Calculated properties

Li2CoFe3O8 (No. 2) / r2SCAN+U / mean atomic volume: 9.9 A^3/atom
LiScCl2 (No. 194) / r2SCAN+rVV10 / mean atomic volume: 17.1 A^3/atom